Computed values

r2SCAN-D4//ωB97X-D3(BJ) predicts that the gas-phase dissociative ionization e⁻ + GaH2Et → GaH2 + C2H5⁺ + 2 e⁻ (remark: not checked against measurements) has a thermodynamic threshold (T = 0 K) of 11.03 eV.

r2SCAN gives an O atom (bonded to 1 In, 1 Ga and 2 Zn; 3.41 Å from the defect) at an O vacancy holding one H (charge +1; as H on metal; the missing O was bonded to 3 In and 1 Ga; nearest metals In at 2.0 Å, In at 2.2 Å, In at 2.3 Å, Ga at 2.8 Å and Zn at 3.2 Å) in amorphous oxide with a metal composition of In:Ga:Zn = 3:1:2 (remark: such values missed their lab check; a learned potential made the glass) a ¹⁷O C_Q of -3.54 MHz and a quadrupole asymmetry parameter η of 0.80.